Calculations on TiCs2Br4Cl2 (I4/mmm, No. 139) with optB88-vdW yield a shear modulus (Hill average) of 7.85 GPa, a Young's modulus (Hill average) of 20.09 GPa, an elastic constant C11 of 28.22 GPa, an elastic constant C12 of 6.00 GPa and an elastic constant C13 of 11.36 GPa.